formula & symmetry & system & method & remark & result \\
\hline
additional C atom in a-Ti35Si22N43 & - & single configuration, highest saddle point along the easiest infinite (percolating) pathway, Si/Si/Ti neighbours at 1.79/1.94/1.94 Å, no zero-point correction & PBEsol on rescaled r2SCAN geometries & not checked against measurements; a site's energy may be too low, if the glass itself settled; a most stable site has a host atom moved to another place, and a lower one may have been missed; for H in metallic glasses such barriers are mostly above the measured ones; a learned potential made the glass & diffusion energy barrier 2.57 eV \\
amorphous GaZnO_x (Ga/Zn = 1/1) & - & O atom (bonded to 2 Ga and 1 Zn; 3.38 Å from the defect) at an O vacancy (charge +2; the missing O was bonded to 1 Ga and 3 Zn; nearest metals Ga at 2.1 Å, Zn at 2.2 Å, Zn at 2.3 Å, Zn at 2.4 Å and Zn at 3.7 Å) & r2SCAN & such values missed their lab check; a learned potential made the glass & nuclear quadrupole coupling constant C_Q of ¹⁷O 4.96 MHz; EFG asymmetry parameter η 0.49 \\
AlAs (F-43m) with Si on 6.25% of the As sites (1.4×10²¹ cm⁻³) & - & periodic array of neutral dopants, at the undoped r2SCAN lattice, no spin-orbit coupling & r2SCAN & the same calculation in HSE06 missed its lab check & rigid-band optical mass of the undoped host at the same hole density 0.578 m_0; unscreened plasma frequency ħω_p (rigid-band model of the undoped host, same hole density) 1.80 eV \\
amorphous InGaZnO_x (In/Ga/Zn molar ratio 2/3/1) & - & In atom (bonded to 6 O; to 5 O without the defect; 3.56 Å from the defect) at an O vacancy with one H 2.5 Å away (charge -1; as H on metal; the missing O was bonded to 2 Ga and 1 Zn; the metals nearest to the vacant site are Ga at 1.4 Å, Zn at 1.6 Å, Ga at 2.9 Å, Ga at 3.4 Å and Zn at 3.4 Å) & r2SCAN & not checked against measurements; a learned potential made the glass; metals trap two of the electrons, and in HSE06 such forms are almost never as stable as charge +1; without the cell's charged background, about 0.2 eV higher per unit of positive charge; with the core hole its sign may differ & initial-state indium 1s core-electron binding energy minus its mean value in the film without defects 0.02 eV; initial-state contribution to the In 1s binding energy shift, referenced to the same atom with no defect present 0.03 eV \\
solid Ru(C5H4Me)2 & - & molecular solid, P21/c, 4 f.u. per primitive cell, assumed isostructural with the iron analogue & rev-vdW-DF2 & this method missed its lab check on differences between like compounds; melting and decomposition are ignored; this method overstates metal-organics' vapor pressures, on average over tenfold; this functional's sublimation energies depend on the pseudopotentials & log10 of the 25 °C saturation vapor pressure in Pa -0.1 \\
monoclinic Ga2O3 & - & complex formed by an Al atom occupying a Ga lattice site and a Ca atom occupying a Ga lattice site (AlGa–CaGa), -1 charge state, on the gallium site with 6 oxygen neighbors between 1.94 and 2.07 Å & r2SCAN & such values missed their lab check & initial-state chemical shift of the oxygen 1s binding energy for one atom 3.2 Å from the centre of the defect, referenced to the perfect lattice -0.53 eV; initial-state chemical shift of the oxygen 1s binding energy for one atom 3.3 Å from the centre of the defect, referenced to the perfect lattice -0.39 eV; O 1s binding energy shift from the defect-free crystal in the initial-state approximation, for one atom 3.6 Å from the defect centre (lower value of 2 site types at this distance) -1.10 eV; initial-state O 1s core-level binding energy shift relative to the pristine crystal for an atom 3.6 Å from the defect center (higher value of 2 inequivalent site types at that distance) -0.80 eV \\
metathesis reaction GeH3Cl + SiH4 → GeH4 + SiH3Cl in the gas phase & - & - & ωB97X-D3(BJ) & - & ΔS‡ (298 K, 1 bar, singlet path, vs. separated reactants) -121.1 J/(mol K); vibrational zero-point component of Δ‡H on the singlet PES referenced to the separated reactants 5.4 kJ/mol \\
the reaction RhH(PF3)4* → Rh(PF3)4* + H* on Rh(111) precovered with 5.7 CO per nm² & - & 1.57 nm² cell & rev-vdW-DF2 & - & Rh-H separation at the saddle point for the dissociating bond 2.37 Å; ν‡ (magnitude of the imaginary frequency, fixed slab) 444 1/cm; total net Bader charge of the adsorbed species in the TS geometry -0.28 e; ΔZPE‡ (forward) -0.05 eV \\
H-terminated Ge(001)-(2×1) except at the reaction site & - & reaction GeCl3* + H* → GeCl2* + HCl(g) (elimination from an adsorbed fragment; the group's Cl leaves with the other site's H) at neighbouring atoms of two dimers in one row (Ge-GeCl3 and Ge-H), 2.56 nm² surface cell & rev-vdW-DF2//r2SCAN+rVV10 & not checked against measurements; the path's product lies well above the lowest & reaction energy to the separated products 1.91 eV; reaction energy with products still adsorbed 1.71 eV; desorption energy of the gaseous product 0.19 eV \\
As1 Nb1 & I41md & isolated 1.13 nm thick (112) slab, 10 atomic planes, asymmetric terminations, Nb-terminated upper surface with an ordered array of 3.2 H adatoms per nm², 300 K, current parallel to [1-10] & PBEsol + non-self-consistent spin-orbit coupling on rescaled r2SCAN geometries & not checked against measurements; functionals differ widely on its moments & width-normalised Sharvin conductance G_Sh/W 2.85 G₀/nm; ballistic conductance per unit cross-sectional area 0.197 ×10¹⁵ S/m²; conductance per unit cross section relative to bulk in the ballistic limit 3.77; conductivity normalised by its bulk value at the same constant τ 1.45 \\
monoclinic HfO2 & - & complex formed by a Si atom occupying a Hf lattice site and a Sr atom occupying a Hf lattice site (SiHf–SrHf), q = -2 & r2SCAN & such values missed their lab check & O 1s binding energy shift from the defect-free crystal in the initial-state approximation, for one atom 3.1 Å from the defect centre (lower value of 2 site types at this distance) -0.90 eV; initial-state O 1s core-level binding energy shift relative to the pristine crystal for an atom 3.1 Å from the defect center (higher value of 2 inequivalent site types at that distance) -0.81 eV; initial-state chemical shift of the oxygen 1s binding energy for one atom 3.6 Å from the centre of the defect, referenced to the perfect lattice -0.75 eV; initial-state chemical shift of the oxygen 1s binding energy for one atom 3.7 Å from the centre of the defect, referenced to the perfect lattice -0.12 eV; initial-state chemical shift of the oxygen 1s binding energy for one atom 3.8 Å from the centre of the defect, referenced to the perfect lattice -1.34 eV; initial-state chemical shift of the oxygen 1s binding energy for one atom 3.9 Å from the centre of the defect, referenced to the perfect lattice -0.79 eV \\
(0001)-oriented β-Si3N4 with surface concentrations of 6.0 × 10¹⁴ OH/cm² and 6.0 × 10¹⁴ NH/cm² & - & surface O atom (bonded to H and Si, and to Ga of the adsorbate; accepting an H bond from N, donating an H bond to N; 0.1 Å below the adsorbate-free surface's top heavy atom) beside intact adsorbed GaMe3, θ = 0.67 nm⁻² & r2SCAN+rVV10 & the surface is metastable, as it has a lower form & bonded O–H distance 1.00 Å; bonded O–Si distance 1.65 Å; d(O–Ga_ads) 2.20 Å; H···A hydrogen-bond length (accepted from N) 2.25 Å; donated H-bond length (H···N) 1.77 Å \\
w-Zn0.67Mg0.33O with 12.5% Sc and 6.25% compensating vacancies on the cation sublattice & - & zero external stress, random alloy modelled by one Zn23Mg16Sc6O48 SQS & HSE06 & not checked against measurements & a-axis lattice constant 3.333 Å; c-axis lattice parameter 5.046 Å \\
the gas-phase dissociative electron attachment e⁻ + MoCl5(thf) → MoCl4(thf)⁻ + Cl & - & thf: tetrahydrofuran & PBE0-D3(BJ)//ωB97X-D3(BJ) & not checked against measurements & reaction threshold energy from thermochemistry at 0 K -0.67 eV \\
Si-Si bond of SiF-Si at a corner of an H-terminated ten-atom silicon cluster (a (111) surface model), oxidized by the HO2⁻ anion in water & - & stepwise oxidative pathway, 1 M etchant, 3 added explicit waters & ωB97M-V/SMD//B3LYP-D4 & this method missed its lab check & contribution of the gas-phase electronic energy to Δ‡G at T = 25 °C 39.7 kJ/mol; continuum solvation component of the Gibbs free energy barrier at 25 °C 15.9 kJ/mol; zero-point energy contribution to the Gibbs free energy of activation at 25 °C -3.0 kJ/mol; ΔH_therm contribution to ΔG‡(25 °C) -0.5 kJ/mol; entropic barrier −TΔS‡ at 25 °C -0.1 kJ/mol \\
reaction Ru(EtCp)2* → Ru(cyclo[C(CHCH3)CHCHCHCH])(EtCp)* + H* on Ru(0001) precovered with 3.8 CO per nm² & - & surface cell area 1.59 nm² & r2SCAN+rVV10//rev-vdW-DF2 & the same calculation in rev-vdW-DF2 missed its lab check on clean surfaces' barriers; any barrier to entering the layer is left out & E_TS − E(gas-phase reactant) -1.76 eV \\